{"formula": "hcp palladium", "xc": "WC", "remark": "doubtful: it includes the strain energy of another functional's geometry", "total energy with respect to the face-centered cubic phase [meV/atom]": 32.16}
{"formula": "hexagonal close-packed calcium", "case": "hcp (A3) input geometry", "xc": "MEAM (force field)", "total energy with respect to the face-centered cubic phase [meV/atom]": 5.02}